the reaction MoCp(CO)2(NO)* → Mo(CO)2(NO)* + (Cp)* on Mo(110) precovered with 1.7 (Cp) per nm², 1.75 nm² cell
functional: harmonic transition-state theory on RPBE//rev-vdW-DF2
remark: the barrier may be too high, as the path starts above the reactants' lowest state; may be too fast, as any rise to the separated fragments isn't counted
log₁₀ of the reaction probability per gas-surface collision at 300 °C, without blocking by the layer: -6.1